Simulation summary

| Compound | Symmetry | Functional | Theoretical least direct gap [eV] |
|---|---|---|---|
| OSrTeZn | P63mc | HSE | 2.89 |